DFT results

c-Si, nitrogen-vacancy complex, charge 0, Cs symmetry, local vibrational mode: the highest of 2 / PBEsol at r2SCAN's lattice / ω_harm (64-site cell, 1 k-point): 667 cm⁻¹
4H-SiC, oxygen in an interstitial position adjacent to substitutional boron on the carbon site, 4H polytype, charge -1, Cs symmetry, local vibrational mode: the 2nd highest of 2 / r²SCAN (remark: may lie within the host's longitudinal optical band) / wave number within the harmonic approximation: 980 cm⁻¹ / harmonic local-mode frequency with boron-10 substituted for the defect's boron-11 atom: 1004 cm⁻¹ / ω_harm (¹⁶O→¹⁸O at defect O): 973 cm⁻¹
H/Ge(100)-(2×1) at 1 ML coverage (one H on each dimerized Ge), band of the symmetric Hf-N stretch of N bonded to two C and Hf (mixed with the rock of CH3 bonded to N; one mode per cell) at the reacting site after the step Ge-H* + Hf(NMe2)4 → Ge-Hf(NMe2)3* + HNMe2, cell area 1.3 nm² / rev-vdW-DF2 (remark: the product may have lower forms) / wave number (harmonic): 526 cm⁻¹
hydroxylated monoclinic HfO₂(001) (bridging OH density 7.6 nm⁻²), band of the bend of OH bonded to two Hf (the 3rd highest in wavenumber of 3 such; 2 modes per cell) at the reacting site before the step O-H* + SiMe3(NMe2) → O-SiMe3* + HNMe2, cell area 1.1 nm² / GGA-PBEsol (remark: such values missed their lab check in r2SCAN+rVV10; less sure, as it couples to atoms that were held) / intensity-weighted average harmonic wavenumber: 694 cm⁻¹
beta-Si₃N₄, substitutional carbon on the silicon site adjacent to substitutional boron on the silicon site, charge 0, C1 symmetry, local vibrational mode: the 3rd highest of 5, in a phonon gap / HSE06 at r2SCAN's lattice (remark: its lab check passed, but had no case like this) / wave number within the harmonic approximation: 831 cm⁻¹
quartz (SiO₂) in P3₂21, no. 154, substitutional carbon on the silicon site adjacent to substitutional carbon on the oxygen site, charge +2, C1 symmetry, local vibrational mode: the 2nd highest of 4, mainly a stretch of O-C / RPBE at r2SCAN's lattice (remark: its lab check passed, but had no case like this) / wave number within the harmonic approximation: 1509 cm⁻¹
hydroxylated α-Al2O3(0001), with 15.3 bridging OH per nm², gain peak (mostly the O-H stretch of hydrogen-bonded OH bonded to two Al) in the infrared difference spectrum (after less before, reacting groups only, field normal to the surface, 20 cm-1 line width) of the step O-HfCl3* + H2O → O-HfCl2(OH)* + HCl (earlier: HfCl4 binds at O-H and loses Cl as HCl), 1.4 nm² cell / r2SCAN+rVV10 (remark: such values missed their lab check in r2SCAN+rVV10; the product may have lower forms) / wave number (harmonic): 3682 cm⁻¹